| Compound | Space group | Theory | Spectral position of the reflectivity minimum [nm] | Reflectivity at the dip [%] |
|---|---|---|---|---|
| GeI3Br4 | Amm2 | r²SCAN+rVV10 | 550 | 16 |